DFT-r2SCAN gives ZrCu6Al (P4/mmm) (on the lattice of ZrNi6Al) a calculated E_gap of 0.00 eV.
PET-MAD-S 1.6 (machine-learned potential) gives MgAg2SnTe4 (I-4) a lattice thermal conductivity (κ_xx + κ_yy + κ_zz)/3 at 300 K of 1.330 W/(m·K), an in-plane (⊥ c) lattice thermal conductivity at 300 K of 1.326 W/(m·K), a κ_L,c(300 K) of 1.337 W/(m·K) and an average κ_L at 300 K (isotopically pure) of 1.337 W/(m·K).